Computed values

At the PBEsol level, K2TaNbO6 in P4/mmm (remark: doubtful) shows a hole mass (harmonic mean over directions) of 1.455 m_e.